Computed values

When Cr3Mn4 in I4/mmm is calculated with SevenNet-l3i5 (machine-learned potential), the c44 is 139.6 GPa, the ν_VRH is 0.406, the longitudinal acoustic velocity (polycrystalline average) is 7.652 km s⁻¹, the polycrystalline transverse sound velocity is 3.042 km s⁻¹ and the Debye temperature (elastic) is 460.6 K.
When In₂Mg₃Ca₃ in No. 189 is calculated with PET-OMat-S (machine-learned potential), the c44 is 23.43 GPa, the ν_VRH is 0.252, the longitudinal acoustic velocity (polycrystalline average) is 4.331 km s⁻¹, the polycrystalline transverse sound velocity is 2.494 km s⁻¹ and the Debye temperature (elastic) is 265.4 K.
When perovskite FeSrO₃ is calculated with DFT-HSE06, the c44 is 116.5 GPa, the largest atomic spin magnetic moment is 3.638 μ_B, the ν_VRH is 0.243, the longitudinal acoustic velocity (polycrystalline average) is 7.372 km s⁻¹, the polycrystalline transverse sound velocity is 4.293 km s⁻¹ and the Debye temperature (elastic) is 632.2 K. As measured, it has an ordered moment of 2.7 μB (cubic perovskite, for Fe, spiral order, near-stoichiometric oxygen).
When SnNi₂Ti₂ in No. 136 is calculated with MACE-MPA-0 (machine-learned potential), the c44 is 52.63 GPa, the ν_VRH is 0.324, the longitudinal acoustic velocity (polycrystalline average) is 5.343 km s⁻¹, the polycrystalline transverse sound velocity is 2.729 km s⁻¹ and the Debye temperature (elastic) is 370.2 K.
When Ga₂Pt₄Sr in No. 136 is calculated with MACE-MPA-0 (machine-learned potential), the c44 is 48.67 GPa, the ν_VRH is 0.347, the longitudinal acoustic velocity (polycrystalline average) is 3.783 km s⁻¹, the polycrystalline transverse sound velocity is 1.833 km s⁻¹ and the Debye temperature (elastic) is 233.4 K.
We ran PET-OMat-S (machine-learned potential) on Co₃Fe₂Ge in No. 164 and found that its c44 is 61.48 GPa, its ν_VRH is 0.313, its longitudinal acoustic velocity (polycrystalline average) is 5.545 km s⁻¹, its polycrystalline transverse sound velocity is 2.891 km s⁻¹ and its Debye temperature (elastic) is 424.6 K.
We ran DFT-r2SCAN on Ga₆FeY₂ in No. 225 and found that its c44 is 21.12 GPa, its largest atomic spin magnetic moment is 2.398 μ_B, its ν_VRH is 0.316, its longitudinal acoustic velocity (polycrystalline average) is 4.501 km s⁻¹, its polycrystalline transverse sound velocity is 2.335 km s⁻¹ and its Debye temperature (elastic) is 296.5 K.
When Pd₂Pt₃ in No. 139 is calculated with PET-OMat-S (machine-learned potential), the c44 is 62.43 GPa, the ν_VRH is 0.406, the longitudinal acoustic velocity (polycrystalline average) is 3.950 km s⁻¹, the polycrystalline transverse sound velocity is 1.575 km s⁻¹ and the Debye temperature (elastic) is 213.3 K.